First-principles data

Within DFT-PBE, O4 Ta1 Y1 (space group #65) (remark: doubtful) is found to have a CBM effective mass of 0.89 m₀.

BaSrTi2O6 (space group P4/mmm) (-1.2% uniaxial strain along [100]) was studied in DFT-PBEsol, where its E_strained − E_unstrained equals 1.642 meV/atom and its uniaxial normal stress (compression negative) equals -3.598 GPa.

sinoite (Si2N2O) was studied in DFT-PBE, where its d_max from Si to its first coordination shell equals 1.743 angstrom.

W5Mo2 (space group Fmmm) (+2.25% biaxial strain in the (100) plane) was studied in SevenNet-0 (machine-learned potential), where its average volume per atom equals 16.4 Å³/atom.

Within r2SCAN+rVV10, Sn2WMoSe8 (space group Imm2) (-1.2% uniaxial strain along [001]) is found to have a d_max from Mo to its first coordination shell of 2.589 angstrom and a ⟨ε⊥⟩ of 0.340 %.

calcite-type GaBO3 (space group R-3c) was studied in hybrid DFT (HSE06), where its calculated minimum direct band gap equals 6.226 eV.

Mo1 Nb1 (space group #65) (under +1.8% shear between [010] and [001]) was studied in RPBE, where its mean density of states in a window of roughly ±0.2 eV centred on EF equals 0.621 states/eV per atom and its average electron speed at the Fermi level equals 7.649 10⁵ m/s.

Within DFT-PBEsol, As2 In3 P1 (space group #119) (under biaxial strain of +3% in the (001) plane) is found to have an E_strained − E_unstrained of 10.88 meV/atom and a mean in-plane normal stress in the tension-positive convention of 2.104 GPa.

Within DFT (LDA), Co1 Rh1 (space group #221) (remark: not the ground state) is found to have an average volume per atom of 11.9 Å³/atom.

Within TPSS, In2 Si2 Sr1 (space group #99) (remark: doubtful) is found to have a mean density of states in a window of roughly ±0.2 eV centred on EF of 0.144 states/eV per atom.

Measurements on unstrained CdTe (F-43m) find a shear modulus of 13.9 GPa (polycrystal). Measurements on unstrained CdTe (cubic, F-43m) find a Young's modulus of 36.52 GPa. Within DFT (r2SCAN), rock-salt CdTe (space group #225) (constrained to the HgTe lattice) is found to have a mean density of states in a window of roughly ±0.2 eV centred on EF of 0.339 states/eV per atom, an average electron speed at the Fermi level of 5.083 10⁵ m/s, a Hill-averaged shear modulus GH of 22.24 GPa, a Young's modulus E in the Hill approximation of 58.55 GPa, an elastic modulus C11 of 89.41 GPa and an elastic modulus C12 of 34.87 GPa.

B6N5As (space group R32) (at 4.5 GPa) was studied in DFT (LDA), where its calculated minimum direct band gap equals 1.643 eV.

Within DFT-PBEsol, 2H-GaSb is found to have a minimum optical phonon frequency ω_min at the Γ point (imaginary modes negative) of 35.00 cm⁻¹.

Within DFT (LDA), Mn3 N1 Pt1 (space group #166) (under biaxial strain of +2% in the (10-10) plane) is found to have a mean density of states in a window of roughly ±0.4 eV centred on EF of 1.225 states/eV per atom and a highest spin magnetic moment among all atomic sites of 2.029 μ_B.

Mo2S3Se (space group P3m1) was studied in PBE+D3(BJ), where its E_f equals -0.93 eV per atom.

Within AM05, C3 Hf1 N3 Ti5 (space group #8) (under biaxial strain of +1.2% in the (100) plane) is found to have a mean density of states in a window of roughly ±0.4 eV centred on EF of 0.317 states/eV per atom.